Crystal  Symmetry  Functional  Incompressibility [GPa]  lab value
zinc-blende SnGe  -  PBE  46  -
NiIn₃  #123  PBE  50  -
PdNi  P-3m1  PBEsol  207  -
Li6NiCl8  Fm-3m  PBE  29  -
HgMn₅Se₂Te₄  #156  PET-OMat-S (machine-learned potential)  35  -
cubic perovskite caesium cadmium fluoride  -  PBEsol  64  bulk modulus = 63.31 GPa (perovskite (cubic), 298 K, adiabatic, ultrasonic pulse)
VAlB₄  #47  PBE  239  -
Al₂PAs  #115  PET-OMat-S (machine-learned potential)  74  -